Simulation summary

According to TASK, interstitial hydrogen near the interface between amorphous HfO2 and the underlying amorphous InGa3Zn2O8 (distance to interface 1 = 1.4 Å, in a-InGa3Zn2O8, CN(O) = 1 at q = +1, CN(In) = 1 and CN(Zn) = 1 at q = -1) (remark: one site in one model; one charge is only metastable; the glass itself may hold the carrier; includes a wider rearrangement of the stack; the same calculation in HSE06 missed its lab check) has a thermodynamic charge-state transition energy (+1/-1) measured from the valence band top of amorphous InGa3Zn2O8 of 2.85 eV.
According to r2SCAN, interstitial oxygen near the interface between amorphous Al2O3 and the underlying amorphous InGa3Zn2O8 (distance to interface 2 = 1.6 Å, in a-InGa3Zn2O8, CN(O) = 1 at q = +2, CN(Ga) = 2 and CN(Zn) = 1 at q = -2) (remark: one site in one model; the glass itself may hold the carrier; includes a wider rearrangement of the stack; not converged with the cell's size; the same calculation in HSE06 missed its lab check) has a thermodynamic charge-state transition energy (+2/+1) measured from the valence band top of amorphous InGa3Zn2O8 of 0.30 eV.